Simulation summary

Formula  Space group  Case  Method  Remark  Result
K3BiO3  #198  -2.25% (111) biaxial strain  PBEsol  -  calculated smallest direct gap 3.314 eV
ordered Ge0.25Si0.75  #11  at 4.5 GPa  Tersoff (force field)  -  volume 19.7 Å³/atom
ordered Sn0.5Si1.5GeC  #8  -  PW91  doubtful: it includes the strain energy of another functional's geometry  formation energy 0.31 eV/atom
ordered Mg0.5Hg0.5Se0.5Te0.5  #156  -  PBE  without LO-TO splitting  highest zone-center phonon 233 cm-1